DFT results

- shorted HfO2-based FeCAP (Pca21 phase, (001) orientation) with CoSi2(001) electrodes terminated by cobalt, idealized single-domain stack with sharp interfaces, film of 8 cation planes, its in-plane lattice imposed on CoSi2 (CaF2 prototype), polarization taken as the change from cubic fluorite: PBEsol on r2SCAN+rVV10 geometries (remark: the same calculation in HSE06 missed its lab check; the electrode is strained by up to 5.6%) hole barrier (interface that the polarization points toward) 1.38 eV
- zero-bias MIM junction of FE ZrO2(001) (Pca2_1) with Pd(111) on both sides, thickness 8 cation planes, fcc-Pd strained in plane to the ferroelectric, atomically sharp interfaces, monodomain, polarization with respect to the cubic fluorite phase: PBEsol with a finer k-mesh on r2SCAN+rVV10 geometries (remark: the same calculation in HSE06 missed its lab check; the electrode is strained by up to 5.9%) hole barrier (interface that the polarization points toward) 1.31 eV
- zero-bias MIM junction of FE HfO2(001) (Pca2_1) with Pd(111) on both sides, thickness 8 cation planes, fcc-Pd strained in plane to the ferroelectric, atomically sharp interfaces, monodomain, polarization with respect to the cubic fluorite phase: PBEsol with a finer k-mesh on r2SCAN+rVV10 geometries (remark: the same calculation in HSE06 missed its lab check; the electrode is strained by up to 5.3%; an electrode reconstructed) hole barrier (interface that the polarization points toward) 1.34 eV
- a shorted capacitor of polar (Pca21) Hf0.5Zr0.5O2 (001) between Rh(110) electrodes, 8 cation planes thick, ordered alloy, fcc Rh strained to fit the film, abrupt single-domain model, polarization counted from cubic fluorite: PBEsol on r2SCAN+rVV10 geometries (remark: the same calculation in HSE06 missed its lab check) hole barrier (interface that the polarization points toward) 1.67 eV
- zero-bias MIM junction of FE Hf0.5Zr0.5O2(001) (Pca2_1) with Pt(110) on both sides, monodomain ordered-alloy ferroelectric 8 cation layers thick, fcc Pt constrained to its in-plane lattice, abrupt interfaces, polarization with respect to Fm-3m fluorite: RPBE on r2SCAN+rVV10 geometries (remark: the same calculation in HSE06 missed its lab check; the electrode is strained by up to 5.7%; an electrode reconstructed) hole barrier (interface that the polarization points toward) 1.13 eV
- a shorted capacitor of polar (Pca21) ZrO2 (001) between N-ended VN(111) electrodes, 8 cation planes thick, rock-salt VN strained to fit the film, abrupt single-domain model, polarization counted from cubic fluorite: spin-polarized r2SCAN+rVV10 on geometries relaxed without spin (remark: the same calculation in HSE06 missed its lab check; the electrode is strained by up to 5.0%; an electrode reconstructed) hole barrier (interface that the polarization points toward) 1.59 eV